Calculated properties

When Br2Cd3Se2 (Pmc21) is calculated with r2SCAN+D4 (remark: or more), the hole effective mass in the heaviest direction is 50 m_0.
When chalcopyrite AgFeSe2 (I-42d) is calculated with r2SCAN+rVV10, the hole effective mass in the heaviest direction is 0.92 m_0, the vertical energy spacing from the valence band edge to the next band below is 0.16 eV, the smallest splitting between the lowest and next conduction bands near the conduction band minimum is 0.07 eV and the smallest separation ΔE_min to the next band for near-edge hole states is 0.07 eV.
We ran r2SCAN+rVV10 on ClInSe (R3m) (remark: or more) and found that its hole effective mass in the heaviest direction is 50 m_0.
When CuITe2 (P21/c) is calculated with r2SCAN+rVV10, the hole effective mass in the heaviest direction is 2.13 m_0, the vertical energy spacing from the valence band edge to the next band below is 0.25 eV, the smallest splitting between the lowest and next conduction bands near the conduction band minimum is 0.00 eV, the smallest separation ΔE_min to the next band for near-edge hole states is 0.00 eV and the average in-plane m_e* is 1.19 m_0.
When rock-salt OSr (Fm-3m) is calculated with r²SCAN, the hole effective mass in the heaviest direction is 1.406 m_0 and the vertical energy spacing from the valence band edge to the next band below is 0.00 eV.
We ran r2SCAN+rVV10 on Sr3SnSe4 (R3m) and found that its hole effective mass in the heaviest direction is 0.17 m_0, its vertical energy spacing from the valence band edge to the next band below is 2.27 eV, its smallest splitting between the lowest and next conduction bands near the conduction band minimum is 0.11 eV, its smallest separation ΔE_min to the next band for near-edge hole states is 2.15 eV and its max(m_e*, m_h*) over all directions is 0.35 m_0.
We ran r²SCAN on CaGa2Ge2O8 (P-1) and found that its hole effective mass in the heaviest direction is 31.49 m_0, its vertical energy spacing from the valence band edge to the next band below is 0.56 eV, its smallest splitting between the lowest and next conduction bands near the conduction band minimum is 3.21 eV, its smallest separation ΔE_min to the next band for near-edge hole states is 0.33 eV, its energy of the lowest opposite-spin conduction state above the conduction band minimum is 0.00 eV and its absolute VBM offset between spin channels is 0.00 eV.
When CuI6LiTe (R3) is calculated with r2SCAN+rVV10, the hole effective mass in the heaviest direction is 35.89 m_0, the density of states effective mass of holes m_dh is 4.97 m_0, the vertical energy spacing from the valence band edge to the next band below is 0.00 eV, the smallest separation ΔE_min to the next band for near-edge hole states is 0.00 eV and the mean in-plane effective mass of holes m_h* is 1.38 m_0.
When I3P8Y (P-1) is calculated with r2SCAN+rVV10 (remark: or more), the hole effective mass in the heaviest direction is 50 m_0.
We ran r²SCAN on BiKTe2 (R-3m) and found that its hole effective mass in the heaviest direction is 20.957 m_0, its vertical energy spacing from the valence band edge to the next band below is 0.49 eV and its complexity factor N_v*K* for electrons is 1.8.
When PbBr2 (Pnnm) is calculated with r2SCAN+rVV10, the hole effective mass in the heaviest direction is 1.42 m_0, the vertical energy spacing from the valence band edge to the next band below is 0.91 eV, the smallest splitting between the lowest and next conduction bands near the conduction band minimum is 0.00 eV, the smallest separation ΔE_min to the next band for near-edge hole states is 0.53 eV, the larger of the average electron and hole effective masses is 1.02 m_0 and the ⟨m*⟩(heavier carrier)/⟨m*⟩(lighter carrier) is 2.26.
When MgN2Zr (P-6m2) is calculated with r2SCAN+rVV10, the hole effective mass in the heaviest direction is 1.44 m_0, the vertical energy spacing from the valence band edge to the next band below is 1.15 eV, the smallest splitting between the lowest and next conduction bands near the conduction band minimum is 0.43 eV, the smallest separation ΔE_min to the next band for near-edge hole states is 1.08 eV and the limited electron density-of-states effective mass is 1.69 m_0.
When PbSb2O6-type O6Sb2Sr (P-31m) is calculated with r²SCAN, the hole effective mass in the heaviest direction is 8.22 m_0, the vertical energy spacing from the valence band edge to the next band below is 0.42 eV, the smallest splitting between the lowest and next conduction bands near the conduction band minimum is 2.89 eV, the smallest separation ΔE_min to the next band for near-edge hole states is 0.09 eV, the energy of the lowest opposite-spin conduction state above the conduction band minimum is 0.00 eV and the absolute VBM offset between spin channels is 0.00 eV.
We ran r²SCAN on BaS (P63/mmc) and found that its hole effective mass in the heaviest direction is 1.73 m_0, its vertical energy spacing from the valence band edge to the next band below is 0.26 eV, its smallest splitting between the lowest and next conduction bands near the conduction band minimum is 0.15 eV and its smallest separation ΔE_min to the next band for near-edge hole states is 0.12 eV.
We ran GGA-PBE on FeP4 (C2/c) and found that its hole effective mass in the heaviest direction is 3.67 m_0, its density of states effective mass of holes m_dh is 2.35 m_0, its vertical energy spacing from the valence band edge to the next band below is 0.46 eV, its smallest separation ΔE_min to the next band for near-edge hole states is 0.30 eV and its complexity factor N_v*K* for electrons is 2.2.
When S2SeZn3 (Imm2) is calculated with r²SCAN, the hole effective mass in the heaviest direction is 3.439 m_0 and the vertical energy spacing from the valence band edge to the next band below is 0.09 eV.